With one-shot HSE06 on r2SCAN+rVV10 orbitals and geometries, we obtain for a free-standing (110) film of 8 cation layers cut from monoclinic (P21/c) ZrO2 (with 1 × (O replaced by NH) on each face per 39 Å² cell) (remark: not checked against measurements; sensitive to the arrangement of H; the k-mesh can miss a band edge) an E_vac − E_VBM averaged over both surfaces of 6.11 eV, an E_vac − E_CBM averaged over both faces of 1.16 eV and a calculated band gap E_g (counting any surface states) of 4.95 eV.
With r2SCAN+rVV10, we obtain for an antipolar Pbca HfO2 (100) slab in vacuum (6 cation layers) (indexed on a 10.0 × 5.2 × 5.0 Å cell, with 2 HF taken up on each face per 26 Å² cell) (remark: not checked against measurements; sensitive to the arrangement of H; the k-mesh can miss a band edge) an E_vac − E_VBM averaged over both surfaces of 8.13 eV, an E_vac − E_CBM averaged over both faces of 3.07 eV and a calculated band gap E_g (counting any surface states) of 5.06 eV.
Calculations on a free-standing (001) slab of monoclinic (P21/c) Hf0.5Zr0.5O2 with 8 cation layers (Hf and Zr in alternate planes, with 2 × (O replaced by 2 F) on each face per 27 Å² cell) with one-shot HSE06 on r2SCAN+rVV10 orbitals and geometries (remark: this method missed its lab check; the k-mesh can miss a band edge) yield an ionisation energy from the bulk band edge (face with the higher vacuum level) of 10.20 eV and a bulk-referenced IP of the surface with the lower vacuum energy of 10.12 eV.
With r2SCAN+rVV10, we obtain for a freestanding (110)-oriented rutile TiO2 (P42/mnm) film 4 cation layers thick (2×1 cell, with 1 NH3 taken up on each face per 38 Å² cell) (remark: not checked against measurements; sensitive to the arrangement of H; the k-mesh can miss a band edge) an E_vac − E_VBM averaged over both surfaces of 5.82 eV, an E_vac − E_CBM averaged over both faces of 3.36 eV and a calculated band gap E_g (counting any surface states) of 2.46 eV.
With r2SCAN+rVV10, we obtain for a (-201)-oriented freestanding β-Ga2O3 (C2/m) film 6 cation layers thick (indexed on a 12.2 × 3.0 × 5.8 Å cell, 2×1 cell, with 2 × (O replaced by 2 F) on each face per 45 Å² cell) (remark: the same calculation in HSE06 missed its lab check; the k-mesh can miss a band edge) an IP (bulk VBM, average of both sides) of 8.52 eV.
Calculations on an unsupported (01-12) slab of corundum-type α-Al2O3 (space group R-3c) containing 8 cation layers (indexed on a 4.8 × 4.8 × 13.0 Å cell, with 1 × (O replaced by 2 F) on each face per 24 Å² cell) with r2SCAN+rVV10 (remark: not checked against measurements; the k-mesh can miss a band edge) yield an E_vac − E_VBM averaged over both surfaces of 9.39 eV, an E_vac − E_CBM averaged over both faces of 3.58 eV and a calculated band gap E_g (counting any surface states) of 5.81 eV.
With one-shot HSE06 on r2SCAN+rVV10 orbitals and geometries, we obtain for a freestanding (10-10)-oriented film of wurtzite GaN (P63mc, 6 cation layers thick) (2×1 cell, with 2 NH3 taken up on each face per 33 Å² cell) (remark: this method missed its lab check; sensitive to the arrangement of H; the k-mesh can miss a band edge) an IP (bulk VBM, average of both sides) of 5.88 eV.